Calculated properties

compound	space group	method	result
RbCe2Cl6	C2/c	r2SCAN+U	mean Bader charge (Rb) 0.89 e; mean Bader charge (Ce) 1.88 e; mean Bader charge (Cl) -0.78 e
V4AuC3	P63/mmc	r2SCAN	mean Bader charge (V) 1.46 e; mean Bader charge (Au) -0.80 e; mean Bader charge (C) -1.69 e
Al₅CoY	No. 123	r2SCAN	mean Bader charge (Y) 1.29 e; mean Bader charge (Co) -3.97 e; mean Bader charge (Al) 0.54 e
CaLaMg2In2	P-3m1	r2SCAN	mean Bader charge (Ca) 1.33 e; mean Bader charge (La) 1.17 e; mean Bader charge (Mg) 1.18 e; mean Bader charge (In) -2.43 e
K₃La₂Se₆Y	No. 12	r2SCAN+rVV10	mean Bader charge (K) 0.80 e; mean Bader charge (La) 1.85 e; mean Bader charge (Y) 1.98 e; mean Bader charge (Se) -1.35 e
F₄LiSb	No. 198	r2SCAN	mean Bader charge (Li) 0.91 e; mean Bader charge (Sb) 2.25 e; mean Bader charge (F) -0.79 e
MgCu4Bi	F-43m	r2SCAN	mean Bader charge (Mg) 1.58 e; mean Bader charge (Cu) -0.34 e; mean Bader charge (Bi) -0.24 e
Cs₂FeS₄Ti	No. 70	r2SCAN+rVV10	mean Bader charge (Cs) 0.83 e; mean Bader charge (Fe) 0.99 e; mean Bader charge (Ti) 1.74 e; mean Bader charge (S) -1.10 e
C₅H₈N₂O	No. 2	r2SCAN+rVV10	mean Bader charge (C) 0.52 e; mean Bader charge (H) 0.16 e; mean Bader charge (O) -1.25 e; mean Bader charge (N) -1.33 e
Cr5Te4Se4	C2/m	r2SCAN	mean Bader charge (Cr) 1.10 e; mean Bader charge (Te) -0.56 e; mean Bader charge (Se) -0.82 e
C₄Hf₆Pd	No. 63	r2SCAN	mean Bader charge (Hf) 1.79 e; mean Bader charge (Pd) -2.07 e; mean Bader charge (C) -2.17 e
Au₂MgSr₂	No. 12	r2SCAN	mean Bader charge (Sr) 1.31 e; mean Bader charge (Mg) 1.33 e; mean Bader charge (Au) -1.98 e